Calculated properties

We ran LDA on rhombohedral HfZr2S3Se3 (R3, rhombohedral) (-1.5% uniaxial strain along [11-20]) and found that its calculated band gap is 0.37 eV. When HfZrO4 (I41/a) (+0.5% biaxial strain in the (001) plane) is calculated with HSE06@PBE, the calculated band gap is 6.21 eV. We ran HSE06 on triclinic InPS3Se (P1, triclinic) and found that its calculated band gap is 3.27 eV. When trigonal CsLiGeF6 (P312, trigonal) is calculated with HSE06, the calculated band gap is 8.47 eV.